First-principles data

Compound, Space group, Method, Result
Co3GaC (cobalt gallium carbide), Pm-3m, r2SCAN+rVV10, volume 10 Å^3/atom
RbAuC2 (rubidium gold carbide), P4_2/mmc, SevenNet-0 (machine-learned potential), elastic stiffness constant C11 165.9 GPa; elastic stiffness constant C12 2.76 GPa; elastic stiffness constant C13 5.41 GPa; elastic stiffness constant C33 13.46 GPa; elastic stiffness constant C44 0.23 GPa